{"compound": "gaseous MoOCl(OiPr)", "system": "name: chloro(isopropoxo)oxomolybdenum", "method": "r2SCAN-D4//ωB97X-D3(BJ)", "remark": "the singlet is spin-contaminated, so the true gap may differ much", "electronic energy of the singlet relative to the triplet [eV]": 0.15}
{"compound": "gaseous WMe3⁺", "system": "triplet, cation of: trimethyltungsten", "method": "ωB97M-V//ωB97X-D3(BJ)", "remark": "the singlet is spin-contaminated, so the true gap may differ much; a ground state's spin is unsure", "electronic energy of the singlet relative to the triplet [eV]": 0.09}
{"compound": "gaseous Te2", "system": "name: ditellurium", "method": "B2GP-PLYP-D3(BJ)//ωB97X-D3(BJ)", "remark": "the singlet is spin-contaminated, so the true gap is probably about twice this", "electronic energy of the singlet relative to the triplet [eV]": 0.21}
{"compound": "gaseous IrCl3(NH2)⁻", "system": "triplet, anion of: amidotrichloroiridium", "method": "ωB97M-V//ωB97X-D3(BJ)", "remark": "a ground state's spin is unsure", "electronic energy of the singlet relative to the triplet [eV]": 0.07}
{"compound": "gaseous Ta(OMe)", "system": "name: methoxotantalum", "method": "r2SCAN-D4//ωB97X-D3(BJ)", "remark": "the singlet is spin-contaminated, so the true gap is probably about twice this", "electronic energy of the singlet relative to the triplet [eV]": 0.07}
{"compound": "gaseous TiClBr", "system": "name: bromochlorotitanium", "method": "ωB97M-V//ωB97X-D3(BJ)", "remark": "the singlet is spin-contaminated, so the true gap is probably about twice this", "electronic energy of the singlet relative to the triplet [eV]": 0.36}
{"compound": "gaseous MoO(OH)⁺", "system": "triplet, cation of: hydroxooxomolybdenum", "method": "ωB97M-V//ωB97X-D3(BJ)", "remark": "the singlet is spin-contaminated, so the true gap is probably about twice this", "electronic energy of the singlet relative to the triplet [eV]": 0.34}
{"compound": "gaseous OsCl3⁺", "system": "triplet, cation of: osmium trichloride", "method": "r2SCAN-D4//ωB97X-D3(BJ)", "remark": "the singlet is spin-contaminated, so the true gap is probably about twice this", "electronic energy of the singlet relative to the triplet [eV]": 0.26}
{"compound": "gaseous BiO⁻", "system": "triplet, anion of: bismuth monoxide", "method": "B2GP-PLYP-D3(BJ)//ωB97X-D3(BJ)", "remark": "the singlet is spin-contaminated, so the true gap is probably about twice this", "electronic energy of the singlet relative to the triplet [eV]": 0.21}
{"compound": "gaseous TaMe2⁺", "system": "triplet, cation of: dimethyltantalum", "method": "r2SCAN-D4//ωB97X-D3(BJ)", "remark": "the singlet is spin-contaminated, so the true gap is probably about twice this", "electronic energy of the singlet relative to the triplet [eV]": 0.14}
{"compound": "gaseous MoO(OH)2", "system": "name: dihydroxooxomolybdenum", "method": "ωB97M-V//ωB97X-D3(BJ)", "remark": "the singlet is spin-contaminated, so the true gap may differ much; a ground state's spin is unsure", "electronic energy of the singlet relative to the triplet [eV]": 0.08}
{"compound": "gaseous Te(SiMe3)⁺", "system": "triplet, cation of: (trimethylsilyl)tellurium", "method": "r2SCAN-D4//ωB97X-D3(BJ)", "remark": "the singlet is spin-contaminated, so the true gap is probably about twice this", "electronic energy of the singlet relative to the triplet [eV]": 0.32}
{"compound": "gaseous W(C6H6)", "system": "name: (benzene)tungsten", "method": "PBE0-D3(BJ)//ωB97X-D3(BJ)", "remark": "the singlet is spin-contaminated, so the true gap may differ much; a ground state's spin is unsure", "electronic energy of the singlet relative to the triplet [eV]": 0.14}
{"compound": "gaseous Se(iPr)⁺", "system": "triplet, cation of: isopropylselenium", "method": "B2GP-PLYP-D3(BJ)//ωB97X-D3(BJ)", "remark": "the singlet is spin-contaminated, so the true gap is probably about twice this", "electronic energy of the singlet relative to the triplet [eV]": 0.42}
{"compound": "gaseous RuMeF3", "system": "name: trifluoro(methyl)ruthenium", "method": "ωB97M-V//ωB97X-D3(BJ)", "remark": "a ground state's spin is unsure", "electronic energy of the singlet relative to the triplet [eV]": 0.05}
{"compound": "gaseous MoCl2Br⁺", "system": "triplet, cation of: bromodichloromolybdenum", "method": "B2GP-PLYP-D3(BJ)//ωB97X-D3(BJ)", "remark": "the singlet is spin-contaminated, so the true gap is probably about twice this", "electronic energy of the singlet relative to the triplet [eV]": 0.25}
{"compound": "gaseous Nb(NH2)4⁻", "system": "triplet, anion of: tetraamidoniobium", "method": "r2SCAN-D4//ωB97X-D3(BJ)", "remark": "a ground state's spin is unsure; the ion is at best metastable", "electronic energy of the singlet relative to the triplet [eV]": 0.08}
{"compound": "gaseous TiCp(OH)", "system": "name: (cyclopentadienyl)(hydroxo)titanium", "method": "ωB97M-V//ωB97X-D3(BJ)", "remark": "the singlet is spin-contaminated, so the true gap is probably about twice this", "electronic energy of the singlet relative to the triplet [eV]": 0.29}
{"compound": "gaseous V(O)H2⁺", "system": "triplet, rearranged, cation of: dihydridooxovanadium", "method": "ωB97M-V//ωB97X-D3(BJ)", "remark": "the singlet is spin-contaminated, so the true gap is probably about twice this", "electronic energy of the singlet relative to the triplet [eV]": 0.39}
{"compound": "gaseous PtOF⁺", "system": "triplet, cation of: fluorooxoplatinum", "method": "PBE0-D3(BJ)//ωB97X-D3(BJ)", "remark": "the singlet is spin-contaminated, so the true gap is probably about twice this", "electronic energy of the singlet relative to the triplet [eV]": 0.14}
{"compound": "gaseous TaCl(OMe)⁺", "system": "triplet, cation of: chloro(methoxo)tantalum", "method": "ωB97M-V//ωB97X-D3(BJ)", "remark": "the singlet is spin-contaminated, so the true gap is probably about twice this", "electronic energy of the singlet relative to the triplet [eV]": 0.08}
{"compound": "gaseous TiHF", "system": "name: fluorohydridotitanium", "method": "r2SCAN-D4//ωB97X-D3(BJ)", "remark": "the singlet is spin-contaminated, so the true gap is probably about twice this", "electronic energy of the singlet relative to the triplet [eV]": 0.41}
{"compound": "gaseous CuI2⁺", "system": "triplet, cation of: copper diiodide", "method": "ωB97M-V//ωB97X-D3(BJ)", "remark": "the singlet is spin-contaminated, so the true gap is probably about twice this; a ground state's spin is unsure", "electronic energy of the singlet relative to the triplet [eV]": 0.01}
{"compound": "gaseous Ta(OH)2⁻", "system": "triplet, anion of: dihydroxotantalum", "method": "PBE0-D3(BJ)//ωB97X-D3(BJ)", "remark": "the singlet is spin-contaminated, so the true gap is probably about twice this", "electronic energy of the singlet relative to the triplet [eV]": 0.29}
{"compound": "gaseous W(CO)2(NH3)", "system": "name: amminedicarbonyltungsten", "method": "ωB97M-V//ωB97X-D3(BJ)", "electronic energy of the singlet relative to the triplet [eV]": 0.29}
{"compound": "gaseous MoOCl(OtBu)", "system": "name: (tert-butoxo)chlorooxomolybdenum", "method": "PBE0-D3(BJ)//ωB97X-D3(BJ)", "remark": "the singlet is spin-contaminated, so the true gap may differ much", "electronic energy of the singlet relative to the triplet [eV]": 0.23}
{"compound": "gaseous Co(NH2)(chd)", "system": "name: amido(1,3-cyclohexadiene)cobalt", "method": "ωB97M-V//ωB97X-D3(BJ)", "remark": "a ground state's spin is unsure", "electronic energy of the singlet relative to the triplet [eV]": 0.42}
{"compound": "gaseous WBr3⁺", "system": "triplet, cation of: tungsten tribromide", "method": "PBE0-D3(BJ)//ωB97X-D3(BJ)", "remark": "the singlet is spin-contaminated, so the true gap may differ much; a ground state's spin is unsure", "electronic energy of the singlet relative to the triplet [eV]": 0.16}
{"compound": "gaseous NHF⁻", "system": "triplet, in loosely held pieces, anion of: fluorohydridonitrogen", "method": "ωB97M-V//ωB97X-D3(BJ)", "electronic energy of the singlet relative to the triplet [eV]": 0.27}
{"compound": "gaseous As(vinyl)", "system": "name: vinylarsenic", "method": "r2SCAN-D4//ωB97X-D3(BJ)", "remark": "the singlet is spin-contaminated, so the true gap is probably about twice this", "electronic energy of the singlet relative to the triplet [eV]": 0.27}
{"compound": "gaseous MoCl2(NH2)⁺", "system": "triplet, cation of: amidodichloromolybdenum", "method": "B2GP-PLYP-D3(BJ)//ωB97X-D3(BJ)", "remark": "the singlet is spin-contaminated, so the true gap is probably about twice this", "electronic energy of the singlet relative to the triplet [eV]": 0.25}
{"compound": "gaseous Si(OMe)⁻", "system": "triplet, anion of: methoxosilicon", "method": "PBE0-D3(BJ)//ωB97X-D3(BJ)", "remark": "the singlet is spin-contaminated, so the true gap is probably about twice this", "electronic energy of the singlet relative to the triplet [eV]": 0.17}